crystal  symmetry  theory  result
Li7Cr2O2F9  C2/m  r2SCAN+rVV10  ρ 3.12 g/cm^3; decomposition energy (negative if stable) 84 meV/atom; cohesive energy Ec 4.62 eV/atom
PaU2Se3S3  P-62m  DFT-r2SCAN  ρ 8.63 g/cm^3; decomposition energy (negative if stable) -22 meV/atom; cohesive energy Ec 5.53 eV/atom; electronic DOS g(EF) 0.66 per eV per atom
Ti3Re3Si2B  P-6  DFT-r2SCAN  ρ 10.41 g/cm^3; decomposition energy (negative if stable) 85 meV/atom; cohesive energy Ec 6.50 eV/atom; electronic DOS g(EF) 0.40 per eV per atom
NaLi3Pt2Bi2  Pmm2  DFT-r2SCAN  ρ 9.74 g/cm^3; cohesive energy Ec 3.21 eV/atom; electronic DOS g(EF) 0.33 per eV per atom